Computed values

4H-SiC:Te (P63mc, [Te] = 1.0×10²¹ cm⁻³, 2.08% of Si sites), periodic supercell, dopant charge state q = 0, h site next to 4 C, undoped r2SCAN cell parameters, site point group 3m, SOC not included | LAK on r²SCAN geometries (remark: not checked against measurements; another form is close in energy, and other methods may prefer it) | mean energy of the Te s level in the conduction band (above the valence band edge) 3.49 eV | bottom of the Te s level in the conduction band (above the valence band edge) 3.39 eV | top of the Te s level in the conduction band (above the valence band edge) 3.63 eV | filling of the Te s level in the conduction band 0.0 % | share on Te of the Te s level in the conduction band 31 %
3C-SiC (F-43m) with Te on 3.12% of the Si sites (1.5×10²¹ cm⁻³), periodic array of neutral dopants, at the undoped r2SCAN lattice, site symmetry -43m, no spin-orbit coupling | LAK on r²SCAN geometries (remark: not checked against measurements; another form is close in energy, and other methods may prefer it) | mean energy of the Te s level in the conduction band (above the valence band edge) 3.77 eV | bottom of the Te s level in the conduction band (above the valence band edge) 3.64 eV | top of the Te s level in the conduction band (above the valence band edge) 3.88 eV | filling of the Te s level in the conduction band 0.0 % | share on Te of the Te s level in the conduction band 28 %